Task: estimate the transition-state theory on r²SCAN+rVV10 result for the reaction Se-Se + H2S → Se-SH + H-Se of one molecule with one Se-Se bond in amorphous GeSe2 (at one 2.34 Å bond picked for a low transition state, with the attacked Se bonded to 1 Se and 1 Ge, and the leaving Se to 1 Se and 1 Ge at an angle of 102° to the bond) (remark: not checked against measurements; a learned potential made the glass; other bonds change too; no tunnelling or back reaction).
Answer: log₁₀(k0/s⁻¹) at 900 °C, with the zero-point term absorbed into the prefactor k0 11.6

Q: What does BEEF-vdW on rev-vdW-DF2 geometries give for an ordered monolayer of the sulfonic acid C6H6O3S (R-SO3H → RSO3* + ½ H2, R = phenyl) on clean Ru(0001) (coverage 4.54 molecules nm⁻², 2 per surface cell) (remark: this kind of calculation missed its lab check; such changes were mostly too negative)?
A: The Φ_coated − Φ_uncoated is -2.83 eV.

Task: estimate the ωB97M-V/SMD//B3LYP-D4 with no outer waters result for the aqueous [Ba(C10H12N2O8)(H2O)2]²⁻ ion (roughly dodecahedral, singlet, ligand bound by 2 amine N and 4 carboxyl O; ligand, in any protonation state: ethylenediaminetetraacetate).
Answer: HOMO energy -8.969 eV, E_LUMO (possibly a diffuse state) 0.522 eV, ΔG_solv (implicit solvent) -783.0 kJ/mol and μ about the COM 7.78 D

Q: What does HSE give for the Ti interstitial in ordered In0.25Al0.75As (space group P-43m) (ordered phase of the alloy) (remark: a lower state may be missing; this method missed its lab check on levels)?
A: The zero-phonon transition energy for electron capture by the q = +2 defect is 1.37 eV, the Franck–Condon shift for electron capture at charge +2 is 0.15 eV, the average phonon energy ⟨ħω⟩ for electron trapping at a defect of charge +2 is 32 meV, the Huang–Rhys factor (lower bound) for electron capture in the +2 charge state is 4.9, the classical ΔEb for nonradiative electron capture at charge +2 is 2.37 eV and the vertical emission energy for radiative electron capture by the +2 state is 1.21 eV.

Task: estimate the ωB97M-V without VV10//ωB97X-D3(BJ) result for gaseous Hf(SiH3)(NMe2)3 (name: tris(dimethylamido)(silyl)hafnium) (remark: not checked against measurements).
Answer: electronic contribution to the mean static polarizability 27.2 Å^3

Q: What does DD-r²SCAN give for La on Al's site next to Y on Al's site in α-Al2O3 (space group R-3c) (in its lowest form at each charge) (remark: the supercell may bias an open shell's anisotropy; not checked against measurements)?
A: The sensitivity of the defect formation energy to biaxial tensile strain in the (001) plane, charge state +1, electron chemical potential at the VBM is -993 meV/%, the lowest slope of formation energy vs. tensile strain among defect orientations, uniaxial stress along [100], charge +1, Fermi level at the valence band maximum is -400 meV/% and the max ∂E_form/∂ε for [100] uniaxial stress, tension positive, maximum taken over orientations, charge state q = +1, εF = VBM is -323 meV/%.

Q: What does r²SCAN+rVV10 give for rock salt ZnO with Se on 2.08% of the anion sites (no applied stress or strain, modeled with a Zn48O47Se cell) (remark: not checked against measurements)?
A: The cell length a is 4.281 Å.

Q: What does HSE give for a Ca-for-Ga substitution in monoclinic Ga2O3 (charge +1, spin 1, on the Ga site with 6 O at a mean 2.00 Å, about C1 symmetry, nucleus: O with 3 Ga at 1.84 to 1.98 Å, 2.73 Å from the atom with the most spin)?
A: The ¹⁷O principal hyperfine coupling constant (smallest in magnitude) is -1.60 MHz, the ¹⁷O HFC principal value Aii (second largest in magnitude) is -1.76 MHz, the oxygen-17 hyperfine interaction tensor eigenvalue farthest from zero is -25.3 MHz and the core spin-polarisation contribution to A_iso(¹⁷O) is 6.60 MHz.